PBEsol ΔSCF on r2SCAN+rVV10 geometries gives an Al atom (in C2H6Al; bonded to 2 C, and to Cl of the surface) of reacted AlMe3 (split into C2H6AlCl (with Cl from the slab, with no bond to the surface) and CH3 (on Si)) on Si(111):Cl with a single Cl on every topmost Si atom (coverage 0.87 per nm²) (remark: not checked against measurements; other products may be lower) a binding-energy shift ΔEB of the Al 2p3/2 level relative to Al with 3 C neighbors in gaseous Me3Al of -0.19 eV.

rev-vdW-DF2 predicts that the surface reaction H2_ads → 2 H_ads at the Co/Si-terminated (100) surface of CoSi (remark: not checked against measurements) has an energy change of the surface reaction, each species adsorbed on its own of 0.21 eV.

PBE0-D3(BJ)//ωB97X-D3(BJ) gives C2H3⁻ formation by dissociative electron capture in gaseous SiH3(vinyl) with loss of neutral SiH3 (remark: not checked against measurements) a thermodynamic threshold (T = 0 K) of 3.41 eV.

ωB97X-D3(BJ) gives gaseous SiCl3(NH3) (name: amminetrichlorosilicon) a length of the shortest bond between central Si and ligand Cl of 2.070 Å, a largest Si–Cl separation between centre and ligand of 2.088 Å, a Si–N distance of 2.419 Å, a smallest angle subtended at silicon by two bonded chlorine atoms of 104 degrees, a largest Cl–Si–Cl bond angle of 108 degrees and a minimum bond angle θ(Cl–Si–N) of 86 degrees.